RhPd₃(100) surface (I4/mmm, tetragonal), 3.9 Å thick film
functional: HSE06
near-Fermi-level density of states (DOS, window half-width ≈ 0.2 eV): 0.526 states/eV per atom
spin polarisation near the Fermi level: -45.19 %
largest on-site spin moment: 1.706 Bohr magnetons

Sr₄Pt₂Cd₆Al₅Ga₃ (Fmm2, orthorhombic)
functional: vdW-DF
near-Fermi-level density of states (DOS, window half-width ≈ 0.4 eV): 0.434 states/eV per atom

WMoS₂Se₂ (P3m1, trigonal)
functional: r2SCAN+D3(BJ)
lattice parameter a: 3.233 Å
c-axis lattice parameter: 12.67 Å

hexagonal Gd2O2S (P-3m1), (10-11) surface, 5.9 Å film
functional: r2SCAN
surface formation energy: 1.68 J/m²